DFT results

LuInSc2Tl4Se8 [C2/m] was studied in DFT-r2SCAN, where its ρ_calc equals 7.019 g/cm^3, its average nearest-neighbor distance ⟨d_NN⟩ equals 2.893 Å, its cell length a equals 13.93 Å, its unit-cell edge length b equals 8.037 Å, its c lattice constant equals 9.020 Å and its β angle of the conventional unit cell equals 121.0 °.